DFT results

Within DFT (PBEsol), Zr3AgZn2 (space group No. 99) is found to have a calculated bandgap of 0.00 eV.
Within r2SCAN meta-GGA, Ag2CdGeTe2Se2 (space group C2) (+1.5% biaxial strain in the (100) plane) is found to have a calculated bandgap of 0.22 eV.